DFT results

| Crystal | Space group | Case | Functional | Remark | Formation energy E_f [eV] |
|---|---|---|---|---|---|
| Ga2PdSrZn | I-4m2 | neutral Sr vacancy (V_Sr), 25-site supercell, all Δμ = 0 relative to the elemental phases | PBEsol | - | 3.31 |
| As4PSe3Y8 | R-3m | neutral Se vacancy (V_Se), 32-site supercell, all Δμ = 0 relative to the elemental phases | PBEsol | - | 4.29 |
| B2BiHf3 | P63/mmc | neutral N interstitial defect (N_i), 36-site supercell, all Δμ = 0 relative to the elemental phases | LDA | doubtful: it includes the strain energy of another functional's geometry | -1.81 |
| LiNiSO4F | P-1 | neutral O interstitial, 32-atom cell, from the pure elements | r2SCAN | - | 2.57 |
| AgAlZr | P31m | neutral Ag vacancy (V_Ag) (next to 6 Al and 3 Zr), 27-site supercell, all Δμ = 0 relative to the elemental phases | MACE-MPA-0 (machine-learned potential) | - | 0.99 |
| C3Hf2Nb | I4/mmm | neutral Hf vacancy (V_Hf), 30-site supercell, all Δμ = 0 relative to the elemental phases | r2SCAN | - | 7.79 |
| MoNbS8W2 | Pmm2 | neutral W vacancy (V_W) (site 1 of 2), 24-site supercell, all Δμ = 0 relative to the elemental phases | r2SCAN+D3(BJ) | - | 6.55 |
| Ag2Al | Cm | neutral Ag vacancy (V_Ag) (site 1 of 4), Al-rich environment, 36 atoms per supercell | LDA | doubtful: it includes the strain energy of another functional's geometry | 1.14 |
| Br4Cs2I2Sn | I4/mmm | neutral Br vacancy (V_Br), 36-site supercell, all Δμ = 0 relative to the elemental phases | rev-vdW-DF2 | doubtful: it includes the strain energy of another functional's geometry | 1.41 |
| HfZr2TiS8 | Cm | neutral Hf-on-Zr antisite (site 2 of 2), 24-atom cell, from the pure elements | r2SCAN+D3(BJ) | - | -0.05 |
| AgAu3La2Sn4 | P-4m2 | neutral La vacancy (V_La), 30-site supercell, all Δμ = 0 relative to the elemental phases | N12 | doubtful: it includes the strain energy of another functional's geometry | 3.82 |
| LaMgSn | P63/mmc | neutral Mg vacancy (V_Mg), 36-site supercell, all Δμ = 0 relative to the elemental phases | r2SCAN | - | 0.36 |
| AlAsGaN | Cm | neutral Al on the As site (Al_As) (next to 1 Al and 3 Ga), 36-site supercell, all Δμ = 0 relative to the elemental phases | r2SCAN | - | 2.08 |
| In6SSe8 | Cm | neutral In vacancy (site 2 of 6), 45-atom cell, from the pure elements | rVV10 | doubtful: the cells may differ in a second way, such as a distortion that only some of them made, so their differences needn't come from the stated change | 2.90 |
| Ga2In2S3Te | P3m1 | neutral In vacancy (V_In) (site 1 of 2), 32-site supercell, all Δμ = 0 relative to the elemental phases | HSE06+D3(BJ) | doubtful: it includes the strain energy of another functional's geometry | 3.97 |
| B2Ir2Sr | Fddd | neutral Ir vacancy (V_Ir), 30-site supercell, all Δμ = 0 relative to the elemental phases | GAM | doubtful: it includes the strain energy of another functional's geometry | 3.17 |
| CoPd6Zn | P4/mmm | neutral Co vacancy (V_Co), 32-site supercell, all Δμ = 0 relative to the elemental phases | r2SCAN+rVV10 | doubtful: it includes the strain energy of another functional's geometry | 1.38 |
| Ga6PSb5 | Pmm2 | neutral Sb interstitial, 24-atom cell, from the pure elements | LDA | doubtful: it includes the strain energy of another functional's geometry | 2.59 |
| Cd3MgO8Sn2 | Pm | neutral O self-interstitial (O_i), 56-site supercell, all Δμ = 0 relative to the elemental phases | r2SCAN+D3(BJ) | - | 1.52 |
| GaAl3As4 | I-42m | neutral Al vacancy (site 2 of 2), 32-atom cell, from the pure elements | AM05 | doubtful: it includes the strain energy of another functional's geometry | 3.71 |
| Sc8C5 | C2/m | neutral C vacancy (site 1 of 3), 26-atom cell, Sc-rich | r2SCAN+D3(BJ)-ATM | - | -0.57 |
| N4Ti2VZr | F222 | neutral Ti vacancy (Vac_Ti) (site 1 of 2), 32-site supercell, all Δμ = 0 relative to the elemental phases | MACE-MPA-0 (machine-learned potential) | - | 3.51 |
| GaN6Sc2Y3 | Cm | neutral Sc on the Y site (Sc_Y) (site 3 of 3), 36-site supercell, all Δμ = 0 relative to the elemental phases | vdW-DF2 | doubtful: it includes the strain energy of another functional's geometry | -0.66 |
| SnSi11 | C222 | neutral Sn-on-Si antisite (site 5 of 5), 24-atom cell, Sn-rich | r2SCAN | - | 0.75 |